O8 Sc1 Ta2 Y1 in P2; PBEsol; formation energy referenced to the P2/c phases of YTaO<sub>4</sub> and ScTaO<sub>4</sub> 22.35 meV/atom